First-principles data

compound & space group & system & theory & remark & result \\
\hline
amorphous Ga-Zn-O with Ga:Zn = 5:1 & - & O atom (bonded to 3 Ga at 1.85 to 1.91 Å) (the lower in coupling of 2 such), defect-free, quenched sample 6 & LAK on r2SCAN geometries & such values missed their lab check; a learned potential made the glass & quadrupole coupling C_Q of ¹⁷O 5.35 MHz \\
a-InGaZnO (In:Ga:Zn = 1:3:6) & - & Zn atom (neighbours O at 1.90, 1.90 and 2.00 Å; H at 1.63 Å; nearest metal Zn at 2.82 Å; 1.63 Å from the defect) at interstitial H (charge -1; as H on metal; nearest metals Zn at 1.6 Å, Zn at 1.7 Å, Zn at 2.8 Å, Zn at 2.8 Å and Ga at 2.9 Å) & r²SCAN & not checked against measurements; a learned potential made the glass; usually not the lowest form at this charge; includes a lasting rearrangement of the glass; without the cell's charged background, about 0.2 eV higher per unit of positive charge; with the core hole its sign may differ & initial-state Zn 1s binding-energy shift (relative to its element's mean in the defect-free film) 0.07 eV; initial-state Zn 1s binding-energy shift (relative to the same atom without the defect) -0.60 eV \\
cubic MgO & Fm-3m & Li-for-Mg substitution, net spin 1 μB at charge 0 and 0 μB at charge -1 & HISS & from an extrapolated curve; such values missed their lab check & relaxation energy (charge 0, from the geometry of charge -1) 1.26 eV; Huang Rhys factor (charge 0, from the geometry of charge -1) 19 \\
A-La₂O₃ & - & complex of a H interstitial and a Zr-for-La substitution, charge 0, C1 but nearly Cs symmetry & RPBE at r2SCAN's lattice & the structure may be metastable in r2SCAN & mean distance from H to 2 La neighbours (for the defect's H, 70-site cell, one k-point) 2.486 Å \\
monoclinic HfO2 & P21/c & Sr on Hf's site next to Zr on Hf's site, charge -2, atom: Sr with 7 O at 2.27 to 2.46 Å, part of the defect & PBEsol ΔSCF on r2SCAN geometries & such values missed their lab check, which had only other elements & core-level Sr 3d binding-energy shift (relative to Sr on Hf's site at charge -2) 0.03 eV \\
(101) surface of α-cristobalite SiO₂ with 4.9 Q³ silanols/nm² & - & band of the antisymmetric Hf-Cl stretch of Cl bonded to Hf (one mode per cell) at the reacting site after the step Y-O-H* + HfCl4 → Y-O-HfCl3* + HCl (earlier: YCp3 binds at O-H and loses Cp as CpH, then H2O replaces the grafted group's Cp with OH, releasing CpH (twice)), 1.6 nm² cell & r2SCAN+rVV10 & one OH had gained or lost an atom beforehand, which the equation doesn't show; the product may have lower forms; less sure, as it couples to atoms that were held & share of the named motion in the band 72 % \\
aqueous reaction with reactants HF and Si(OH)₂(OSiH₃)(CH₂CH₂CH₂NH₂) and products SiF(OH)₂(CH₂CH₂CH₂NH₂) and SiH₃(OH) & - & undissociated molecules at 1 mol/L in pure water, no explicit solvent & LC-ωPBE-D3(BJ)/SMD//B3LYP-D4 & checked against only a few measurements; the continuum hydrates HF too weakly & Gibbs energy of reaction at 25 °C -31.2 kJ/mol \\
pristine Cu(111) & - & C atom (in CH3; bonded to 3 H, and to 3 Cu of the surface) of the adsorbed product of the step AlMe2(OiPr) → AlMe(OiPr)* + Me*, coverage 1.14 per nm² & PBEsol ΔSCF on r2SCAN+rVV10 geometries & its lab check passed, but had no case like this; the product may have lower forms & core-level C 1s binding energy (from the Fermi level, calibrated to one measured line) 283.81 eV \\